Mn2Fe2HfZrSi4 [C222]
functional: WC
density of states within about 0.4 eV of the Fermi level: 0.661 states/eV per atom
spin polarisation near the Fermi level: -26.43 %
largest spin moment on one atom: 2.337 μB

intermetallic Mg8Ir2MnCu [P422]
functional: MS-B86bl
remark: not the ground state
density of states within about 0.4 eV of the Fermi level: 0.486 states/eV per atom
spin polarisation near the Fermi level: -27.68 %
largest spin moment on one atom: 3.959 μB

Ti4Ta4Se3S [I4mm]
functional: rVV10
density of states within about 0.4 eV of the Fermi level: 0.627 states/eV per atom
shear modulus (Hill average): 44.33 GPa
Young's modulus (Hill average): 109.2 GPa
highest zone-centre vibration of the computed cell: 311.8 cm⁻¹
energy of mixing from TiTaSe and TiTaS in the P4/nmm structure: 2.223 meV/atom
Poisson's ratio (Hill average): 0.231

titanium niobium vanadium silicide (Ti4NbVSi4) [P4/m]
functional: AM05
density of states within about 0.4 eV of the Fermi level: 0.560 states/eV per atom
energy of mixing from Ti2NbSi2 and Ti2VSi2 in the P4/mbm structure: 6.982 meV/atom

intermetallic Pd6In3Tl2Ga [Cmmm]
functional: PBEsol
density of states within about 0.4 eV of the Fermi level: 0.348 states/eV per atom

Sn2Mo2SSe7 [P3m1]
functional: rev-vdW-DF2
density of states within about 0.4 eV of the Fermi level: 0.291 states/eV per atom

ordered Ga0.6Al0.4Bi [C2]
functional: r2SCAN
density of states within about 0.4 eV of the Fermi level: 0.051 states/eV per atom
highest zone-centre vibration of the computed cell: 276.9 cm⁻¹

intermetallic Y6InAgZn4 [I4/mmm]
functional: PBEsol
density of states within about 0.4 eV of the Fermi level: 0.866 states/eV per atom
shear modulus (Hill average): 32.55 GPa
Young's modulus (Hill average): 84.11 GPa
highest zone-centre vibration of the computed cell: 175.3 cm⁻¹
energy of mixing from Y3AgZn2 and Y3InZn2 in the P4/mmm structure: 8.760 meV/atom
Poisson's ratio (Hill average): 0.292

lanthanum lutetium cobalt silicide (LaLuCo2Si2) [Imma], -1.2% axial strain in the [100] direction
functional: TM
density of states within about 0.4 eV of the Fermi level: 0.504 states/eV per atom

intermetallic Au2Cu [P-1]
functional: LDA
density of states within about 0.4 eV of the Fermi level: 0.267 states/eV per atom

PbGeTe4 [I422]
functional: PBEsol
density of states within about 0.4 eV of the Fermi level: 0.272 states/eV per atom
highest zone-centre vibration of the computed cell: 165.3 cm⁻¹

tungsten hafnium selenide (WHf3Se8) [P-6m2], lattice parameters set to WHf3S8 values
functional: r2SCAN+rVV10
density of states within about 0.4 eV of the Fermi level: 0.189 states/eV per atom